At the r2SCAN meta-GGA level, ZrPd<sub>3</sub>Zn<sub>2</sub> (#123) shows a PDOS(E<sub>F</sub>) of zirconium 4d orbitals per eV per atom of Zr of 0.93, a PDOS(E<sub>F</sub>) of palladium 4d orbitals per eV per atom of Pd of 0.20 and a PDOS(E<sub>F</sub>) of zinc 3d orbitals per eV per atom of Zn of 0.005. At the r2SCAN meta-GGA level, MgIr<sub>3</sub>B (#166) shows a PDOS(E<sub>F</sub>) of iridium 5d orbitals per eV per atom of Ir of 0.83 and a PDOS(E<sub>F</sub>) of boron 2p orbitals per eV per atom of B of 0.073. At the r2SCAN meta-GGA level, TiTa<sub>4</sub>Nb (#164) shows a PDOS(E<sub>F</sub>) of titanium 3d orbitals per eV per atom of Ti of 1.58, a PDOS(E<sub>F</sub>) of tantalum 5d orbitals per eV per atom of Ta of 1.04 and a PDOS(E<sub>F</sub>) of niobium 4d orbitals per eV per atom of Nb of 1.09. At the r2SCAN meta-GGA level, CaLaPt<sub>10</sub> (#47) shows a PDOS(E<sub>F</sub>) of calcium 3d orbitals per eV per atom of Ca of 0.091, a PDOS(E<sub>F</sub>) of lanthanum 5d orbitals per eV per atom of La of 0.17, a PDOS(E<sub>F</sub>) of lanthanum 4f orbitals per eV per atom of La of 0.049 and a PDOS(E<sub>F</sub>) of platinum 5d orbitals per eV per atom of Pt of 0.64. According to r2SCAN meta-GGA, Mg2ZrFe9 (R-3m) has a PDOS(E<sub>F</sub>) of zirconium 4d orbitals per eV per atom of Zr of 0.46 and a PDOS(E<sub>F</sub>) of iron 3d orbitals per eV per atom of Fe of 0.57. According to r2SCAN meta-GGA, IrCu4Zn4 (I4/mmm) has a PDOS(E<sub>F</sub>) of iridium 5d orbitals per eV per atom of Ir of 0.69, a PDOS(E<sub>F</sub>) of copper 3d orbitals per eV per atom of Cu of 0.086 and a PDOS(E<sub>F</sub>) of zinc 3d orbitals per eV per atom of Zn of 0.010. At the r2SCAN meta-GGA level, V<sub>2</sub>MoCo (#123) shows a PDOS(E<sub>F</sub>) of vanadium 3d orbitals per eV per atom of V of 0.86, a PDOS(E<sub>F</sub>) of molybdenum 4d orbitals per eV per atom of Mo of 0.24 and a PDOS(E<sub>F</sub>) of cobalt 3d orbitals per eV per atom of Co of 0.31. At the r2SCAN meta-GGA level, HoNiB<sub>4</sub> (#139) shows a PDOS(E<sub>F</sub>) of holmium 5d orbitals per eV per atom of Ho of 0.41, a PDOS(E<sub>F</sub>) of nickel 3d orbitals per eV per atom of Ni of 0.62 and a PDOS(E<sub>F</sub>) of boron 2p orbitals per eV per atom of B of 0.13. At the r2SCAN meta-GGA level, Y<sub>8</sub>NiAg<sub>2</sub> (#12) shows a PDOS(E<sub>F</sub>) of yttrium 4d orbitals per eV per atom of Y of 0.82, a PDOS(E<sub>F</sub>) of nickel 3d orbitals per eV per atom of Ni of 0.41 and a PDOS(E<sub>F</sub>) of silver 4d orbitals per eV per atom of Ag of 0.054. At the r2SCAN meta-GGA level, FeCoPdPt (#119) shows a PDOS(E<sub>F</sub>) of iron 3d orbitals per eV per atom of Fe of 0.40, a PDOS(E<sub>F</sub>) of cobalt 3d orbitals per eV per atom of Co of 0.62, a PDOS(E<sub>F</sub>) of palladium 4d orbitals per eV per atom of Pd of 0.14 and a PDOS(E<sub>F</sub>) of platinum 5d orbitals per eV per atom of Pt of 0.18. At the r2SCAN meta-GGA level, Sr<sub>2</sub>Pt<sub>4</sub>AuAs<sub>3</sub> (#115) shows a PDOS(E<sub>F</sub>) of strontium 4d orbitals per eV per atom of Sr of 0.27, a PDOS(E<sub>F</sub>) of platinum 5d orbitals per eV per atom of Pt of 0.37, a PDOS(E<sub>F</sub>) of gold 5d orbitals per eV per atom of Au of 0.11, a PDOS(E<sub>F</sub>) of arsenic 4s orbitals per eV per atom of As of 0.053 and a PDOS(E<sub>F</sub>) of arsenic 4p orbitals per eV per atom of As of 0.40. According to r2SCAN meta-GGA, ScZr2C2 (Immm) has a PDOS(E<sub>F</sub>) of scandium 3d orbitals per eV per atom of Sc of 0.70, a PDOS(E<sub>F</sub>) of zirconium 4d orbitals per eV per atom of Zr of 0.55 and a PDOS(E<sub>F</sub>) of carbon 2p orbitals per eV per atom of C of 0.080. According to r2SCAN meta-GGA, VCrMn (P4mm) has a PDOS(E<sub>F</sub>) of vanadium 3d orbitals per eV per atom of V of 0.67, a PDOS(E<sub>F</sub>) of chromium 3d orbitals per eV per atom of Cr of 0.20 and a PDOS(E<sub>F</sub>) of manganese 3d orbitals per eV per atom of Mn of 0.25. At the r2SCAN meta-GGA level, ErZnSn<sub>2</sub> (#129) shows a PDOS(E<sub>F</sub>) of erbium 5d orbitals per eV per atom of Er of 0.60, a PDOS(E<sub>F</sub>) of zinc 3d orbitals per eV per atom of Zn of 0.010, a PDOS(E<sub>F</sub>) of tin 5s orbitals per eV per atom of Sn of 0.042 and a PDOS(E<sub>F</sub>) of tin 5p orbitals per eV per atom of Sn of 0.34. According to r2SCAN meta-GGA, ScMg2Co9 (R-3m) has a PDOS(E<sub>F</sub>) of scandium 3d orbitals per eV per atom of Sc of 0.66 and a PDOS(E<sub>F</sub>) of cobalt 3d orbitals per eV per atom of Co of 0.72. According to r2SCAN meta-GGA, Fe<sub>3</sub>Co<sub>5</sub> (#38) has a PDOS(E<sub>F</sub>) of iron 3d orbitals per eV per atom of Fe of 0.46 and a PDOS(E<sub>F</sub>) of cobalt 3d orbitals per eV per atom of Co of 0.63.